Simulation summary

amorphous InGaZnO_x (In/Ga/Zn molar ratio 2/1/2), O atom (bonded to 3 In; 1.67 Å from the defect) at interstitial H (charge -1; as a hydroxyl; nearest metals In at 2.6 Å, Zn at 2.7 Å, In at 2.7 Å, In at 2.7 Å and In at 2.8 Å) by HSE06 on r2SCAN geometries (remark: such values missed their lab check; a learned potential made the glass; it may ionize in a larger cell; metals trap two of the electrons, and in HSE06 such forms are almost never as stable as charge +1; includes a lasting rearrangement of the glass) → quadrupole coupling C_Q of ¹⁷O 4.68 MHz
germanium-doped zinc blende Al$_{0.75}$Sc$_{0.25}$N, 6.25% of cation sites, with vacancy compensation on 2.08% of cation sites, zero stress, one Al$_{32}$Sc$_{12}$Ge$_{3}$N$_{48}$ special quasirandom structure (SQS) by r2SCAN+rVV10 (remark: not checked against measurements) → energy relative to the wurtzite phase 100.0 meV per formula unit
methylated a-SiO$_{2}$ representing SiOCH, with surface densities of 2.8 nm⁻² for Si-CH$_{3}$ and 1.4 nm⁻² for OH, 1-hexyne adsorbed, cell footprint 1.45 nm² by optB88-vdW//r2SCAN+rVV10 (remark: not checked against measurements; one patch of a glass that a learned potential made; the slab may have a lower form) → molecular adsorption energy (negative if bound) -0.98 eV
cluster of 6 Ta atoms on Ir(111), lowest-energy structure lying parallel to the surface by r2SCAN+rVV10 (remark: the program warned about an electronic state) → shortest Ta-Ta distance within the cluster 2.74 Å, shortest distance to a surface Ir atom 2.44 Å, net Bader charge on the cluster 4.48 e, net Hirshfeld spin moment on the cluster 3.3 μB, adhesion energy against the free cluster frozen in this shape (positive if bound) 28.88 eV
CH$_{3}$ adsorbed on the clean, buckled-dimer Si(100)-p(2×2) surface, 0.85 intact molecules per nm² by ωB97M-V//r2SCAN+rVV10 (remark: the same calculation in r2SCAN+rVV10 missed its lab check) → adsorption energy (negative if bound) -3.20 eV
gas-phase reaction cyclo[CH(SiCl3)CHCHCHCH] → Cp + SiCl3 by a collision-limit estimate on PBE0-D3(BJ) with Lindemann falloff (remark: not checked against measurements) → log10 of an upper bound on the rate constant in s⁻¹ (300 °C, in 100 Pa of N2) -7.5
ZrO$_{2}$ with the monoclinic P21/c structure, Cd acceptors on 9.38% of the cation sublattice, O-site vacancies (4.69%) providing charge compensation, zero stress, one Zr$_{29}$Cd$_{3}$O$_{61}$ special quasirandom structure (SQS) by HSE06 on r2SCAN+rVV10 geometries (remark: not checked against measurements; the polar phase is strongly distorted) → energy relative to the polar Pca21 phase -53.8 meV per formula unit
AlN(10$\bar{1}$0) with coadsorbed NH$_{2}$ and H, one on each first-layer Al and N atom, respectively, surface N atom (bonded to 4 Al; 2.7 Å below the surface's top heavy atom; one of 6 alike) by PBEsol ΔSCF on r2SCAN+rVV10 geometries (remark: its lab check passed, but had no case like this) → core-level N 1s binding energy (from the vacuum level, calibrated to one measured line) 400.99 eV, core-level N 1s binding-energy shift (relative to the substrate's own line) 0.05 eV
clean tungsten (110) surface, reaction Hhfac → C5HF6O2* + H* (by C-H scission; Hhfac = hexafluoroacetylacetone (enol)), cell footprint 1.13 nm² by optB88-vdW//r2SCAN+rVV10 (remark: not checked against measurements) → reaction energy (from the separated reactants to the adsorbed products) -3.45 eV
bare Ru(0001), reaction [C5H9O2]* + Ru(EtCp)2 → EtCp* + [C5H9O2]Ru(EtCp)* (Ru(EtCp)2 = bis(ethylcyclopentadienyl)ruthenium) at a full inhibitor layer of pivalic acid (bound by tBuCOOH → C5H9O2* + ½ H2; 3.8 per nm²), 1.57 nm² cell, gas at 10 Pa by transition-state theory on rev-vdW-DF2//r2SCAN+rVV10 (remark: not checked against measurements; from a constrained structure, not a true saddle; the final products' energy is unknown; with estimated vibrations) → log10 of the net rate per site in s⁻¹, ignoring competing reactions (150 °C) -60.1, log10 of the net rate per site in s⁻¹, ignoring competing reactions (250 °C) -48.9, log10 of the net rate per site in s⁻¹, ignoring competing reactions (350 °C) -41.3
amorphous InGaZnO4, O atom (bonded to 1 In and 2 Ga; to 2 In and 2 Ga without the defect; 3.73 Å from the defect) at an O vacancy (charge +2; the missing O was bonded to 3 In and 1 Zn; nearest metals Zn at 1.7 Å, In at 2.2 Å, In at 2.3 Å, Ga at 3.1 Å and Ga at 3.3 Å) by r²SCAN (remark: such values missed their lab check; a learned potential made the glass; includes a lasting rearrangement of the glass) → quadrupole coupling C_Q of ¹⁷O -2.70 MHz, field-gradient asymmetry η 0.26
gas-phase reaction AlMe3(NHMe2) → AlMe3 + HNMe2 by ωB97M-V//PBE0-D3(BJ) (remark: this method missed its lab check) → bond dissociation enthalpy at 298 K 115.8 kJ/mol, Gibbs energy of reaction at 298 K and 1 bar 64 kJ/mol, Gibbs energy of reaction at 500 K and 1 bar 30 kJ/mol, Gibbs energy of reaction at 700 K and 1 bar -2 kJ/mol
2H-MoSe$_{2}$:As (P63/mmc, 6.25% Se-site substitution, [As] = 2.0×10²¹ cm⁻³), layered crystal in bulk form, neutral dopant superlattice, r2SCAN+rVV10 cell parameters of the undoped host, SOC excluded by HSE06 on r2SCAN+rVV10 geometries (remark: this method missed its lab check; the sampled k-points may miss some valleys) → optical effective mass of the holes 0.972 m_e, unscreened plasma energy 1.69 eV
N$_{2}$* → 2 N* on CN-precovered Mo(110) (5.3 CN/nm²), 1.12 nm² of surface per periodic cell by rev-vdW-DF2 (remark: this method missed its lab check on clean surfaces' barriers; the layer rearranges into a higher form than its reference, and a lower one may exist) → activation barrier from the adsorbed reactant 0.77 eV, reverse activation barrier from the separately adsorbed products 2.81 eV, energy of the transition state less that on the clean surface, both relative to the gas 1.03 eV
cleavage of the Si–O bond by aqueous HF$_{2}$⁻ in the SiF$_{3}$-OSiF$_{3}$ cluster model of SiO$_{2}$, 3 additional explicit water molecules, 1 M etchant, associative mechanism by LC-ωPBE-D3(BJ)/SMD//B3LYP-D4 (remark: this method missed its lab check; rough, as its top isn't a saddle; a lower path may exist) → Gibbs energy barrier at 25 °C (largest rise from the reactants or any minimum reached first) 60.7 kJ/mol, log10 of the Eyring rate per bond in s⁻¹ (25 °C, 1 mol/L of etchant) 2.2
gaseous PbF2⁻, doublet, anion of: lead difluoride by ωB97X-D3(BJ) → Hirshfeld charge on the Pb atom -0.08 e, Hirshfeld charge on each F atom -0.46 e, Hirshfeld spin population on the Pb atom 0.93, Hirshfeld spin population on each F atom 0.03